A Zn atom (bonded to 4 O at 1.89 to 2.05 Å) in amorphous InGaZnO4 (defect-free quenched configuration #3) was studied in r²SCAN with semicore states (remark: such values missed their lab check; a learned potential made the glass), where its C_Q(⁶⁷Zn) equals 17.8 MHz.